Q: What does PBE0 give for Lu8Y7FeO16(O2)8 in Cm, No. 8?
A: The volume is 12.3 Å³ per atom.

Task: estimate the PBE0 result for CaTi2F10 in P2_1/m, No. 11.
Answer: volume 15.8 Å³ per atom

Task: estimate the hybrid DFT (HSE06) result for CuHg2BSe4 in I-4, No. 82.
Answer: volume 22.5 Å³ per atom

Task: estimate the r2SCANh result for InGeTe in R-3m, No. 166.
Answer: volume 32.0 Å³ per atom

Q: What does B3LYP give for Mg7Zn16BiAs16 in C2/m, No. 12?
A: The volume is 20.6 Å³ per atom.

Q: What does r2SCANh give for ordered Bi3In0.125Ga0.875O6 in Cm, No. 8?
A: The volume is 15.6 Å³ per atom.

Task: estimate the DFT (r2SCAN) result for CdAlSbTe in Pmn21.
Answer: volume 32.0 Å³ per atom

Q: What does DFT (r2SCAN) give for Pd4AuB in C2/m?
A: The volume is 14.3 Å³ per atom.

Q: What does r2SCAN+rVV10 give for Al2Te5 in C2/m, No. 12?
A: The volume is 32.5 Å³ per atom.

Task: estimate the DFT (r2SCAN) result for Zr4SiTe2 in Pnma, No. 62.
Answer: volume 22.1 Å³ per atom

Q: What does r2SCANh give for Ba2Cu2O3 in C2/m?
A: The volume is 21.1 Å³ per atom.

Task: estimate the DFT (r2SCAN) result for InNbO3 in R3m, No. 160.
Answer: volume 13.7 Å³ per atom

Q: What does r2SCAN+rVV10 give for ordered Cd0.5Zn0.5Te in I-42d, No. 122?
A: The volume is 31.2 Å³ per atom.

Q: What does DFT (r2SCAN) give for ordered Mg0.5Cd0.5Te0.5Se0.5 in R3m, No. 160?
A: The volume is 30.8 Å³ per atom.

Task: estimate the DFT (r2SCAN) result for Sc24NiZn12N12 in Amm2, No. 38 (no spin).
Answer: volume 14.9 Å³ per atom

Q: What does DFT (r2SCAN) give for Co3Ga2Ge in Cmmm, No. 65 (no spin)?
A: The volume is 11.6 Å³ per atom.